First-principles data

When monoclinic GaAlZn<sub>2</sub>P<sub>2</sub>O<sub>2</sub> (space group Pc, monoclinic) is calculated with hybrid DFT (HSE06), the calculated band-gap energy is 2.13 eV.